Compound, Symmetry, System, Theory, Result
ordered ScGa0.5Al1.5, R-3m, -, PET-MAD-S 1.6 (machine-learned potential), Hill shear modulus 73.30 GPa; isotropic Young's modulus in the Voigt–Reuss–Hill (VRH) scheme 176.2 GPa; C11 196.7 GPa; C12 50.30 GPa; C13 51.76 GPa; C33 184.8 GPa
La8AsP3Sb4, I4/mmm, -, HSE06, Hill shear modulus 39.80 GPa; isotropic Young's modulus in the Voigt–Reuss–Hill (VRH) scheme 98.77 GPa; C11 113.4 GPa; C12 56.18 GPa; C13 20.77 GPa; C33 149.3 GPa
Ge5SnS5Te, P3m1, -, SevenNet-l3i5 (machine-learned potential), Hill shear modulus 4.27 GPa; isotropic Young's modulus in the Voigt–Reuss–Hill (VRH) scheme 11.54 GPa; C11 34.71 GPa; C12 20.17 GPa; C13 12.96 GPa; C33 8.75 GPa
Nb5TaAs6, Amm2, -, PET-OMat-S (machine-learned potential), Hill shear modulus 93.86 GPa; isotropic Young's modulus in the Voigt–Reuss–Hill (VRH) scheme 235.7 GPa; Poisson's ratio (Voigt–Reuss–Hill average) 0.256; isotropic aggregate VP 5.794 km/s; transverse sound velocity vt of the polycrystalline aggregate 3.320 km/s; Debye temperature ΘD from the average sound velocity 420.6 K
Al4Pt9Cu3, Amm2, -, SevenNet-l3i5 (machine-learned potential), Hill shear modulus 49.11 GPa; isotropic Young's modulus in the Voigt–Reuss–Hill (VRH) scheme 136.1 GPa; Poisson's ratio (Voigt–Reuss–Hill average) 0.386; isotropic aggregate VP 4.241 km/s; transverse sound velocity vt of the polycrystalline aggregate 1.829 km/s; Debye temperature ΘD from the average sound velocity 252.1 K
InGaSe2, P3m1, -, rev-vdW-DF2, Hill shear modulus 15.56 GPa; isotropic Young's modulus in the Voigt–Reuss–Hill (VRH) scheme 39.15 GPa; C11 71.58 GPa; C12 22.22 GPa; C13 11.18 GPa
Ba2SBr2, R-3m, at the lattice parameters of Pb2SBr2, r2SCAN+rVV10, Hill shear modulus 14.12 GPa; isotropic Young's modulus in the Voigt–Reuss–Hill (VRH) scheme 38.95 GPa; C11 73.75 GPa; C12 37.21 GPa; C13 48.17 GPa
Sn2BiKO6, R3, -, PET-MAD-S 1.6 (machine-learned potential), Hill shear modulus 70.89 GPa; isotropic Young's modulus in the Voigt–Reuss–Hill (VRH) scheme 179.6 GPa; C11 241.2 GPa; C12 109.7 GPa; C13 67.50 GPa; C33 199.7 GPa